DFT results

Al2CoTi2 [I4mm], neutral vacancy on the aluminum sublattice (4-fold site), 25-atom supercell, elemental reference states / r2SCAN / energy of formation 3.41 eV
rutile-type SiO2, iridium on the silicon site, site fraction 1/16 / r2SCAN+D3(BJ) / net μ_spin per cell 1 Bohr magnetons / largest on-site spin moment 0.515 Bohr magnetons
Al5CuCo4 [P4/mmm], tin on the aluminum site (site 1 of 3), dopant: Sn, 10% / WC / electronic density of states near the Fermi level (within about 0.4 eV) 0.498 states/eV per atom
PdTi10Sb5 [C2], neutral carbon interstitial, 32-atom simulation cell / HSE06 / electronic density of states near the Fermi level (within about 0.4 eV) 0.546 states/eV per atom
In2ZnPd4Sc [Immm] / MACE-MPA-0 (machine-learned potential) (remark: doubtful: it relaxed to a cell whose proportions differ from the given one's by over 8%) / modulus of rigidity (Hill average) 29.05 GPa / Young's modulus (Voigt–Reuss–Hill average) 79.97 GPa / highest zone-center phonon frequency of the computed cell 204.1 1/cm / ν_VRH 0.377 / longitudinal sound speed in the polycrystalline material 3.968 km s⁻¹ / polycrystalline transverse sound velocity 1.765 km s⁻¹
Ag6CuPt7 [Amm2] / PBEsol / formation enthalpy -0.02 eV/atom
Hf3TiS8 [R-3m], sheet, 3 layers / HSEsol+SOC / computed energy gap 1.31 eV
ordered InP0.5Sb0.5 [I-42d], (110) surface, 4.4 Å thin film / HISS (remark: doubtful: it includes the strain energy of another functional's geometry) / surface formation energy 0.47 J m-2